* dried non-crystalline SiO2 with strained, surface-exposed Si and free OH at an areal density of 1.4 nm⁻², intact adsorbed NH3, coverage = 0.69/nm2: r2SCAN on r2SCAN+rVV10 geometries (remark: one small patch, and a learned potential made the glass; the surface is metastable, as it has a lower form) shift of the vacuum level by the adsorbate (relative to the adsorbate-free surface) -1.09 eV